Simulation summary

We ran r2SCAN on hcp Ru (10-11)[1-210] symmetric tilt grain boundary containing Sn (most favorable segregation site, 1 solute per 0.66 nm²) and found that its shortest Sn-Ru distance from the solute is 2.67 Å, its Q$_{Bader}$(Sn solute) is 0.63 e and its site volume of the Sn solute from Voronoi tessellation is 15.2 Å3.

We ran r2SCAN on Sn substituting for Al at the Σ5 (310)[001] symmetric tilt grain boundary in CsCl-type RuAl (most stable site, one solute atom per 0.84 nm²) and found that its shortest Sn-Ru distance from the solute is 2.60 Å, its shortest Sn-Al distance from the solute is 2.68 Å, its Q$_{Bader}$(Sn solute) is 0.09 e and its site volume of the Sn solute from Voronoi tessellation is 15.4 Å3.